DFT results

compound, space group, method, ΔHf [eV atom⁻¹]
ordered Mg2In0.5Ga2.5, "P4/mmm, no. 123", r2SCAN meta-GGA, -0.07
Cs2AgF5, P4/mmm, r2SCAN meta-GGA, -2.17
C14H12B2F8N2O2, "P21/c, no. 14", r²SCAN+rVV10, -0.90
Ni3Cu2Ga8, Cmmm, r2SCAN meta-GGA, -0.24